Simulation summary

We ran r²SCAN shifted to the HSE06 gap on Na4Ag2BiP in Amm2 and found that its theoretical blueshift of the absorption onset from the bandgap is 0.37 eV, its E_onset (direct absorption, α = 10/μm) is 1.61 eV, its absorption coefficient at 589 nm from direct transitions is 25 per μm and its ideal solar cell efficiency for a 0.5 μm thick absorber with direct absorption only is 26.0 %.
We ran r²SCAN+U shifted to the HSE06 gap on Ra2UTiO6 in I4/mmm and found that its theoretical blueshift of the absorption onset from the bandgap is 0.07 eV, its E_onset (direct absorption, α = 10/μm) is 2.69 eV, its absorption coefficient at 589 nm from direct transitions is 0.00 per μm and its ideal solar cell efficiency for a 0.5 μm thick absorber with direct absorption only is 14.8 %.
We ran r²SCAN+rVV10 shifted to the HSE06 gap on LiAgCeCl6 in P-31c and found that its theoretical blueshift of the absorption onset from the bandgap is 0.16 eV, its E_onset (direct absorption, α = 10/μm) is 2.43 eV, its absorption coefficient at 589 nm from direct transitions is 0.00 per μm and its ideal solar cell efficiency for a 0.5 μm thick absorber with direct absorption only is 14.8 %.
We ran r²SCAN shifted to the HSE06 gap on RhPTe in P2_1/c and found that its theoretical blueshift of the absorption onset from the bandgap is 0.55 eV, its E_onset (direct absorption, α = 10/μm) is 1.52 eV, its absorption coefficient at 589 nm from direct transitions is 37 per μm and its ideal solar cell efficiency for a 0.5 μm thick absorber with direct absorption only is 10.4 %.
We ran r²SCAN+rVV10 shifted to the HSE06 gap on PuCl4 in P2/c and found that its theoretical blueshift of the absorption onset from the bandgap is 0.19 eV, its E_onset (direct absorption, α = 10/μm) is 2.76 eV, its absorption coefficient at 589 nm from direct transitions is 0.00 per μm and its ideal solar cell efficiency for a 0.5 μm thick absorber with direct absorption only is 11.2 %.
When Nd5Co2O12 in P1 is calculated with r²SCAN+U shifted to the HSE06 gap (remark: 4f levels left out), the theoretical blueshift of the absorption onset from the bandgap is 0.01 eV, the E_onset (direct absorption, α = 10/μm) is 2.03 eV, the absorption coefficient at 589 nm from direct transitions is 17 per μm and the ideal solar cell efficiency for a 0.5 μm thick absorber with direct absorption only is 24.9 %.
When Li3PrP2 in P-3m1 is calculated with r²SCAN shifted to the HSE06 gap (remark: 4f levels left out), the theoretical blueshift of the absorption onset from the bandgap is 0.71 eV, the E_onset (direct absorption, α = 10/μm) is 1.60 eV, the absorption coefficient at 589 nm from direct transitions is 26 per μm and the ideal solar cell efficiency for a 0.5 μm thick absorber with direct absorption only is 11.3 %.
We ran r²SCAN+rVV10 shifted to the HSE06 gap on Fr2MnVS4 in C2/c and found that its theoretical blueshift of the absorption onset from the bandgap is 0.31 eV, its E_onset (direct absorption, α = 10/μm) is 2.26 eV, its absorption coefficient at 589 nm from direct transitions is 0.00 per μm and its ideal solar cell efficiency for a 0.5 μm thick absorber with direct absorption only is 11.2 %.